Within LAK on r2SCAN geometries, an In atom (bonded to 5 O; 3.60 Å from the defect) at an O vacancy (charge +2; the missing O was bonded to 2 In and 1 Zn; nearest metals Zn at 2.3 Å, In at 2.3 Å, In at 2.5 Å, Zn at 3.0 Å and Zn at 3.1 Å) in amorphous In-Zn-O with In:Zn = 5:1 (remark: such values missed their lab check, which had only other elements; a learned potential made the glass; the sign means little, as η is near 1) is found to have a ¹¹⁵In nuclear quadrupole coupling constant (C_Q) of 204 MHz.